[r²SCAN+U] K2FeSiO4 [I-4]: mass density = 3.12 g cm⁻³, signed distance to the hull of all other phases (positive above) = 31 meV atom⁻¹